DFT results

PET-OMat-S (machine-learned potential) run on ScTiNi (space group #62) finished: mean atomic volume = 16.9 A^3/atom
SOGGA run on Sb5As3Se12 (space group #6) finished: direction-averaged hole mass mh (harmonic mean) = 0.587 m0
DFT (LDA) run on Mo2S2SeTe (space group #8) finished: direction-averaged hole mass mh (harmonic mean) = 1.117 m0
DFT (r2SCAN) run on MnFe3Co (space group #65), (0 1 0)-oriented surface, slab thickness = 9.9 Å (remark: doubtful) finished: WF = 4.92 eV
DFT-PBEsol run on HfCuSn (space group #186), zirconium substitutional on hafnium, 1 in every 12 substituted finished: DOS within ~0.4 eV of EF = 0.367 states/eV per atom
hybrid DFT (HSE06) run on NbCuAl2 (space group #123), neutral interstitial nitrogen, simulation box of 32 atoms finished: DOS within ~0.4 eV of EF = 0.223 states/eV per atom
DFT (r2SCAN) run on ZrMnPt2 (space group #139), (1 0 0)-oriented surface, slab thickness = 12.0 Å finished: average nearest-neighbour interatomic distance = 2.777 Å, film thickness (nucleus to nucleus) = 10.97 Å, shortest interatomic distance = 2.679 Å
vdW-DF-C09 run on V4AuSiC2 (space group #187) (remark: doubtful: it includes the strain energy of another functional's geometry) finished: formation energy per atom = -0.54 eV atom⁻¹
hybrid DFT (HSE06) run on CsSbF4 (space group #5), (1 0 0)-oriented surface, slab thickness = 7.5 Å finished: computed band-gap energy = 5.67 eV
MS0 run on HfPt3S3Se5 (space group #8) finished: computed maximum bandgap in the neighbourhood of the Fermi energy = 0.500 eV, computed HOMO-LUMO gap = 0.500 eV
PET-OMat-S (machine-learned potential) run on Mg5Rh6Te (space group #65) finished: bulk modulus = 122 GPa
mBEEF run on RhNiCu4 (space group P4/mmm), (110) surface, 7.3 Å film finished: computed band-gap energy = 0.00 eV